First-principles data

CHGNet 0.3.0 (machine-learned potential) gives cubic CsPbBr3 in Pm-3m (-1.2% uniaxial strain along [110]) a strain energy per atom of 0.115 meV per atom and a tension-positive uniaxial stress of -0.067 GPa. rigid-ion Morse (force field) gives Ba₃O₉SnTi₂ in #25 (ε = +1.6% along [100], all other strain components zero) (remark: doubtful) a strain energy per atom of 2.402 meV per atom and a tension-positive uniaxial stress of 3.539 GPa. MACE-MPA-0 (machine-learned potential) gives IrPt2NiSi4 in Pm (+1.5% biaxial strain in the (100) plane) a strain energy per atom of 5.969 meV per atom and a ⟨σ_∥⟩ (tension positive) of 4.359 GPa. PET-OMAD-S+D3(BJ) (machine-learned potential) gives Ga₃InO₆ in #146 (ε_biax = +1% in the (0001) plane) a strain energy per atom of 2.599 meV per atom and a ⟨σ_∥⟩ (tension positive) of 4.001 GPa. LDA gives CdI2-type Se₂Sn ([11̄00], [0001] shear strain component = +3.6%) a strain energy per atom of 1.110 meV per atom and a tangential stress of 0.398 GPa. PET-OMAD-S (machine-learned potential) gives Al₃C₅Hf₃ in #194 (+1% biaxial strain parallel to (0001), zero out-of-plane strain) a strain energy per atom of 3.790 meV per atom and a ⟨σ_∥⟩ (tension positive) of 5.062 GPa. PBE gives ZnIn2Te4 in I-4 (+1.6% biaxial strain in the (001) plane, other dimensions held) a strain energy per atom of 2.762 meV per atom and a ⟨σ_∥⟩ (tension positive) of 0.787 GPa. MACE-MPA-0 (machine-learned potential) predicts that MoNiSi₄Ti₂ in #6 ([010], [001] shear strain component = +2.25%) has a strain energy per atom of 3.016 meV per atom and a tangential stress of 3.055 GPa.